Computed values

Task: estimate the DFT (r2SCAN) result for TiRuSi in Ima2.
Answer: net magnetic moment 0.0 μB/atom

Task: estimate the DFT (r2SCAN) result for Lu$_{2}$B$_{3}$ in R$\bar{3}$m.
Answer: net magnetic moment 0.0 μB/atom

Q: What does DFT (PBE) give for Dy$_{3}$Au$_{3}$Sb$_{4}$ in I$\bar{4}$3d (remark: 4f moments left out)?
A: The net magnetic moment is 0.0 μB/atom.

Task: estimate the DFT (PBE) result for ZrTaOs2Ir4 in I4/mmm.
Answer: net magnetic moment 0.0 μB/atom

Q: What does DFT (r2SCAN) give for Pb$_{3}$Bi$_{2}$Si$_{3}$O$_{12}$ in P2$_{1}$?
A: The net magnetic moment is 0.0 μB/atom.

Q: What does DFT (r2SCAN) give for GaAsO$_{3}$ in R$\bar{3}$?
A: The net magnetic moment is 0.0 μB/atom.

Task: estimate the r²SCAN+U result for FeSbO$_{3}$F in Amm2.
Answer: net magnetic moment 0.0 μB/atom

Q: What does DFT (r2SCAN) give for Cs$_{2}$Ti$_{2}$O$_{5}$ in R$\bar{3}$m?
A: The net magnetic moment is 0.0 μB/atom.

Q: What does DFT (r2SCAN) give for ScNi$_{2}$B$_{2}$C in I4/mmm?
A: The net magnetic moment is 0.0 μB/atom.

Task: estimate the r²SCAN+rVV10 result for SrBe3O4 in P-62c.
Answer: net magnetic moment 0.0 μB/atom

Task: estimate the DFT (r2SCAN) result for ZrMnB$_{4}$ in Pbam.
Answer: net magnetic moment 0.0 μB/atom

Q: What does r²SCAN+U give for Ca2Fe2O5 in Pmm2?
A: The net magnetic moment is 0.0 μB/atom.

Q: What does r²SCANh give for CaPbO3 in Pnma?
A: The net magnetic moment is 0.0 μB/atom.

Q: What does r²SCAN+U give for AlTiTaO$_{6}$ in P4$_{2}$nm?
A: The net magnetic moment is 0.0 μB/atom.

Q: What does DFT (PBE) give for YSi$_{3}$N$_{5}$ in P2$_{1}$?
A: The net magnetic moment is 0.0 μB/atom.

Task: estimate the r²SCAN+rVV10 result for ThC$_{9}$ in P$\bar{3}$m1.
Answer: net magnetic moment 0.0 μB/atom

Task: estimate the hybrid DFT (HSE06) result for KCN in R-3m.
Answer: net magnetic moment 0.0 μB/atom

Task: estimate the DFT (r2SCAN) result for Li$_{4}$RuO$_{5}$ in I4/m.
Answer: net magnetic moment 0.0 μB/atom

Q: What does r²SCAN+rVV10 give for SrMn2N2 in P-3m1?
A: The net magnetic moment is 0.0 μB/atom.

Task: estimate the DFT (r2SCAN) result for Ag3CuS2 in I41/amd.
Answer: net magnetic moment 0.0 μB/atom

Task: estimate the DFT (r2SCAN) result for IrVO$_{4}$ in P2$_{1}$2$_{1}$2.
Answer: net magnetic moment 0.0 μB/atom

Task: estimate the DFT (r2SCAN) result for Hf$_{2}$Zr$_{3}$RhSb$_{3}$ in P6$_{3}$/mcm.
Answer: net magnetic moment 0.0 μB/atom

Q: What does DFT (r2SCAN) give for Cs$_{2}$NiAs$_{2}$ in P4/mmm?
A: The net magnetic moment is 0.1 μB/atom.

Q: What does DFT (r2SCAN) give for RbNa$_{2}$Au$_{3}$Sb$_{2}$ in R$\bar{3}$m?
A: The net magnetic moment is 0.0 μB/atom.